{"formula": "amorphous InGaZnO4", "case": "H atom (of a hydroxyl; nearest O at 0.980 and 2.10 Å; its O has Zn at 1.98 Å (which has 4 O), In at 2.20 Å (6 O), In at 2.46 Å (6 O)) at interstitial H (charge +1; as a hydroxyl; nearest metals Zn at 2.4 Å, In at 2.7 Å, In at 2.9 Å, Zn at 2.9 Å and In at 2.9 Å)", "xc": "HSE06 on r2SCAN geometries", "remark": "such values missed their lab check, which had only other elements; a learned potential made the glass; includes a lasting rearrangement of the glass", "²H C_Q [MHz]": 0.254, "EFG tensor asymmetry": 0.02}